First-principles data

With transition-state theory on rev-vdW-DF2//r2SCAN+rVV10, we obtain for the reaction Ru(dmbd)(CO)3 → Ru(dmbd)(CO)2* + CO* (Ru(dmbd)(CO)3 = tricarbonyl(2,3-dimethylbutadiene)ruthenium) at a full inhibitor layer of acetylacetone (enol) (bound by Hacac → C5H7O2* + ½ H2; 2.5 per nm²) on Ru (0001), bare (lateral cell area 1.57 nm², under 10 Pa of gas) (remark: not checked against measurements; from a constrained structure, not a true saddle; the inhibitors move aside, over an unknown barrier; the top may be a constrained point on the way into the layer; with estimated vibrations) a lg(k/s⁻¹) for the reaction starting from the adsorbed state, 250 °C of -5.8.
With RPBE, we obtain for Si at the Rh/TaN coincidence phase boundary, (111) plane of Rh against the Ta-terminated (0001) plane of WC-type TaN (A = 1.00 nm² per solute, coincidence lattice of 16:13 surface meshes, azimuthal rotation 13.9°, TaN strained by 1.5% and 1.5%) (remark: the same calculation in r2SCAN missed its lab check; an idealized interface, with no sites tried inside the TaN; the conductor would break within itself first) a Rice-Wang change in work of separation per solute atom, solute on the Rh fracture surface (negative if embrittling) of -0.51 eV.